Computed values

With r2SCAN, we obtain for U₁₁C₄S₄ (C2/m, No. 12) a volume of 18.3 Å³/atom. With r²SCANh, we obtain for double perovskite Ba₂MgTeO₆ a computed band gap of 3.95 eV.